Computed values

| Formula | System | Method | Remark | Ē(third-lowest majority-spin Ta d level, CB) − E_VBM [eV] | Bottom of the third-lowest majority-spin Ta d level in the conduction band (above the valence band edge) [eV] | Top of the third-lowest majority-spin Ta d level in the conduction band (above the valence band edge) [eV] | Filling of the third-lowest conduction-band Ta d level (majority spin) [%] | Share on Ta of the third-lowest majority-spin Ta d level in the conduction band [%] |
|---|---|---|---|---|---|---|---|---|
| β-Ga2O3 (C2/m) with substitutional Ta_Ga at a concentration of 3.2×10²¹ cm⁻³ (8.33% of Ga sites) | periodically repeated neutral dopants, site with 6 O neighbors and point symmetry m, r2SCAN lattice constants of the pristine host, no SOC | TASK on r2SCAN geometries | not checked against measurements; dopant states pin the Fermi level, so the carrier count is an estimate | 6.04 | 6.00 | 6.25 | 0.0 | 75 |